First-principles data

| Formula | Space group | Case | Theory | Remark | Result |
|---|---|---|---|---|---|
| freestanding anatase-phase (I41/amd) TiO2 nanosheet with (101) faces and 4 cation layers | - | 2×1 slab, both faces treated alike, 1 × (2 N substituting 3 O) per face, per 39 Å² cell | HSE06 on r²SCAN+rVV10 geometries | not checked against measurements | specific surface energy (mean of both faces, relative to the crystal and free NH3 and H2O at 0 K) 2.54 J m-2; reaction energy per 3 O replaced by 2 N in the bare film, consuming NH3 and releasing H2O (negative if favorable) 4.719 eV; vacuum-level difference ΔE_vac between the two sides (absolute value) 0.00 eV; change in ionization potential relative to the bare film (from the bulk VBM, averaged over both surfaces) -1.03 eV |
| amorphous indium gallium zinc oxide with an atomic ratio of In:Ga:Zn = 2:1:2 | - | O atom (neighbours Zn at 1.96 Å (which has 4 O), Ga at 2.04 Å (5 O), In at 2.11 Å (6 O), Zn at 2.24 Å (5 O); 3.94 Å from the defect) at an O vacancy holding two H (charge 0; as two H on metals; the missing O was bonded to 2 In and 1 Zn; nearest metals Zn at 2.0 Å, In at 2.1 Å, Zn at 2.9 Å, In at 3.1 Å and Zn at 3.4 Å) | r²SCAN ΔSCF | not checked against measurements; a learned potential made the glass; includes a lasting rearrangement of the glass | E_B(O 1s) − ⟨E_B(O 1s, defect-free film)⟩ -0.37 eV |
| dissociation of adsorbed NiCl2 into NiCl* and Cl* on Al-terminated Ni2Al3(10-11) | - | - | rev-vdW-DF2 | this method missed its lab check; it probably has a faster way to split | forward activation barrier from the adsorbed reactant 0.12 eV; transition-state level on the energy profile, with the gas-phase reactant as zero -5.39 eV |
| polar orthorhombic (Pca21) HfO2 with Sc on 3.12% of the cation sites and V on 3.12% of the cation sites | - | no applied stress, one quasirandom Hf30ScVO64 supercell, single-domain homogeneous reversal by way of the T phase (P4_2/nmc) | r²SCAN+rVV10 | not checked against measurements | energy barrier to polarisation reversal, ΔE_b 57.9 meV per formula unit; ΔE(reversed − initial), same dopant site occupancy -1.1 meV per formula unit; switched charge density along c divided by two (P_s) 50.3 μC/cm2 |
| amorphous indium gallium zinc oxide with an atomic ratio of In:Ga:Zn = 2:1:3 | - | O atom (bonded to 1 Ga and 2 Zn; to 1 Ga and 3 Zn without the defect; 2.23 Å from the defect) at an O vacancy (charge +2; the missing O was bonded to 2 Ga and 2 Zn; nearest metals Ga at 1.9 Å, Zn at 2.4 Å, Ga at 2.4 Å, Zn at 2.5 Å and Zn at 3.6 Å) | r²SCAN | not checked against measurements; a learned potential made the glass; includes a lasting rearrangement of the glass; without the cell's charged background, about 0.2 eV higher per unit of positive charge; with the core hole its sign may differ | O 1s binding energy shift in the initial-state approximation, relative to the O mean in the pristine film -0.34 eV; O 1s BE shift (initial state only, same atom, defective minus pristine) -0.03 eV |
| NH2 adsorbed on a chlorinated α-Al2O3(0001) surface with 5.1 Cl per nm² in terminal sites and 5.1 OH per nm² in bridging sites | - | adsorbed as the whole molecule, 0.73 per square nanometre | HSE06-D3//r²SCAN+rVV10 | not checked against measurements; at best metastable, as a reacted form is lower in r2SCAN+rVV10 | adsorption energy, defined as E(adsorbate/surface) − E(surface) − E(free adsorbate) -1.19 eV |
| MgZn7Se8 | F-43m | Ga on Mg's site, an ordered alloy | HSE06 | this method missed its lab check | highest stable charge state 1 e; lowest stable charge state 0.00 e |
| Ga at the As site near the GaAs(110) interface with HfO2 on top | - | d = 5.2 Å from interface 1 on the GaAs side, upper GaAs (110) face contacting HfO2, 4×Ga coordination | HISS | one site in one model; the same calculation in HSE06 missed its lab check | energy of the +1/0 transition level relative to the valence-band edge of GaAs 0.15 eV; energy of the 0/-1 transition level relative to the valence-band edge of GaAs 0.70 eV; energy of the -1/-2 transition level relative to the valence-band edge of GaAs 0.80 eV |